Cd1 Mg2 Te4 Zn1 [R3m, rhombohedral], (11-20) surface plane, 11.2 Å film / HISS / theoretical direct band gap 3.034 eV
Cl1 Cu1 Se1 Te1 [P2_1/c, monoclinic] / rVV10 / theoretical direct band gap 0.762 eV
Al1 Cs6 Sb3 [P2_1/m, monoclinic], (010) surface plane, 9.7 Å film / HSE12s / theoretical direct band gap 0.492 eV
Pb5 Se7 Sn2 [C2/m, monoclinic], (010) surface plane, 13.4 Å film / HISS / theoretical direct band gap 1.238 eV
Br5 Cs1 Rb4 [Immm, orthorhombic] / HSE06 / theoretical direct band gap 5.367 eV
Mg2 Se1 Te1 [P3m1, trigonal], (11-20) surface plane, 11.0 Å film / HSE06 / theoretical direct band gap 3.276 eV
Cs2 Se4 Tl1 V1 [I-42m, tetragonal] / r2SCAN / theoretical direct band gap 1.876 eV
Br1 F2 Hg1 Rb1 [P2_1/m, monoclinic] / LDA / theoretical direct band gap 2.349 eV